Simulation summary

compound; space group; method; result
intermetallic LaHfCo; P4/nmm; DFT-r2SCAN; "450 nm reflectance 57 %; 550 nm reflectance 52 %; 633 nm reflectance 56 %; 650 nm reflectance 56 %"
La2IrPd3Si4; P-4m2; DFT-r2SCAN; "plasma frequency 3.77 eV; v_F,rms 4.27 ×10⁵ m/s; figure of merit ρ_0λ 15.9 ×10⁻¹⁶ Ω m²; smallest principal plasma frequency 1.72 eV; Drude plasma energy (maximum over directions) 4.45 eV; resistivity–mean free path product along the best axis 11.5 ×10⁻¹⁶ Ω m²"
intermetallic Pd₆Ga₂Al; P4₂/mnm; DFT-r2SCAN; "palladium 4d occupation number per atom 9.3; occupied Pd 4d band center relative to the Fermi level -3.28 eV; gallium 4s occupation number per atom 1.1; occupied Ga 4s band center relative to the Fermi level -7.40 eV; gallium 4p occupation number per atom 2.1; occupied Ga 4p band center relative to the Fermi level -3.93 eV"
Fr3Sb; P63/mmc; DFT-HSE06; "calculated direct band gap 0.30 eV; calculated E_g^SOC 0.07 eV; calculated minimum direct band gap with spin-orbit coupling 0.15 eV"